Computed values

Crystal & Space group & System & Theory & Remark & Result \\
\hline
CdSe2 & Fm-3m & - & HSEsol & - & near-Fermi-level density of states (DOS, window half-width ≈ 0.2 eV) 0.607 states/eV per atom; avg. Fermi velocity vF 8.575 10⁵ m/s \\
NbRuMo₆ & P4/mmm, #123 & - & MS-B86bl & - & near-Fermi-level density of states (DOS, window half-width ≈ 0.2 eV) 0.846 states/eV per atom \\
Hf₂CoAl₃ & Cmmm, #65 & - & SOGGA11 & - & near-Fermi-level density of states (DOS, window half-width ≈ 0.2 eV) 0.837 states/eV per atom \\
Zr₂Te & Cmcm, #63 & - & r²SCAN & - & near-Fermi-level density of states (DOS, window half-width ≈ 0.2 eV) 0.568 states/eV per atom \\
La3Pd2Ge4 & C2/m & -1% uniaxial strain along [010] & r²SCAN & - & near-Fermi-level density of states (DOS, window half-width ≈ 0.2 eV) 0.495 states/eV per atom; E(ε) − E(0) 0.430 meV per atom; σ_uniaxial (tensile > 0) -0.718 GPa \\
CsCl-type RhIn & Pm-3m & +1.5% biaxial strain in the (001) plane & WC & - & near-Fermi-level density of states (DOS, window half-width ≈ 0.2 eV) 0.531 states/eV per atom; avg. Fermi velocity vF 4.166 10⁵ m/s; ⟨σ∥⟩ (tension positive) 1.680 GPa \\
Ba₂PdNiSb₂ & P6̄m2, #187 & (0001)-plane biaxial strain: -1.2% & r²SCAN & - & near-Fermi-level density of states (DOS, window half-width ≈ 0.2 eV) 0.642 states/eV per atom; spin polarisation near the Fermi level -37.39 %; largest on-site spin moment 0.342 μB; E(ε) − E(0) 3.917 meV per atom; ⟨σ∥⟩ (tension positive) -1.738 GPa \\
Sc₄IrAg₂Zn & R3̄m, #166 & - & AM05 & - & near-Fermi-level density of states (DOS, window half-width ≈ 0.2 eV) 0.719 states/eV per atom \\
YCoF₆ & R3̄, #148 & using the InCoF₆ cell parameters & r²SCAN & doubtful: the average over energy may be far from the value at the Fermi level itself, and can even change the other way & near-Fermi-level density of states (DOS, window half-width ≈ 0.2 eV) 0.672 states/eV per atom \\
Hg2CuTi-type Mn₂CoGe & - & (001)-plane biaxial strain: -2.25% & WC & - & near-Fermi-level density of states (DOS, window half-width ≈ 0.2 eV) 0.761 states/eV per atom; avg. Fermi velocity vF 1.272 10⁵ m/s; spin polarisation near the Fermi level 93.37 %; largest on-site spin moment 2.491 μB \\
CaAuSb & P6₃mc, #186 & (101̄0)-plane biaxial strain: +2.4% & r²SCAN & doubtful: the k-mesh, or the interpolation on it, may be too coarse & near-Fermi-level density of states (DOS, window half-width ≈ 0.2 eV) 0.057 states/eV per atom \\
Cr₆SnPb & Pm3̄, #200 & - & v2-sregTM & - & near-Fermi-level density of states (DOS, window half-width ≈ 0.2 eV) 1.014 states/eV per atom \\
Rb2VBr5 & I4mm & -2.4% uniaxial strain along [001] & GGA-PBEsol & doubtful: the average over energy may be far from the value at the Fermi level itself, and can even change the other way & near-Fermi-level density of states (DOS, window half-width ≈ 0.2 eV) 0.807 states/eV per atom \\
Y3ZrO & Pm-3m & - & MS-PBEl & - & near-Fermi-level density of states (DOS, window half-width ≈ 0.2 eV) 1.266 states/eV per atom \\
SrAg₄Zn & P6̄m2, #187 & - & r²SCAN & doubtful & near-Fermi-level density of states (DOS, window half-width ≈ 0.2 eV) 0.426 states/eV per atom \\
Au₃CuInBi & P3m1, #156 & - & TM & - & near-Fermi-level density of states (DOS, window half-width ≈ 0.2 eV) 0.389 states/eV per atom \\